Simulation summary

According to DFT-PBEsol, the band of the Si-O stretch of O bonded to Hf and Si (mixed with the Hf-O stretch of O bonded to Hf and Si; one mode per cell) at the reacting site after the step O-Hf(C5H5)(NMe2)(OH)* + H2O → O-Hf(C5H5)(OH)2* + HNMe2 (earlier: HfCp(NMe2)3 binds at O-H and loses NMe2 as HNMe2, then H2O replaces the grafted group's NMe2 with OH, releasing HNMe2) on low-cristobalite SiO₂(101) (single-silanol coverage: 4.9 nm⁻²) (cell covering 1.6 square nanometres) (remark: such values missed their lab check in r2SCAN+rVV10; the product may have lower forms) has an ω_harm of 1032 cm-1.